Calculated properties

* monoclinic BiNb2Ni in P21/m, #11: DFT-LDA (remark: doubtful: it includes the strain energy of another functional's geometry) formation energy 0.10 eV per atom
* KRuBi2O6 in R3: TM magnetic moment 0.30 μB per atom
* rhombohedral Fe2Sb3 in R-3c, #167, (0001) plane strained biaxially by +0.75%: HSE magnetic moment 1.06 μB per atom
* orthorhombic Fe3IrPt2Rh2 in Fmmm, #69, constrained to the IrRh2Fe3Co2 lattice: GGA-PBEsol density of states within about 0.2 eV of the Fermi level 1.121 states/eV per atom, spin polarisation near the Fermi level 3.54 %, largest spin moment on one atom 2.568 μB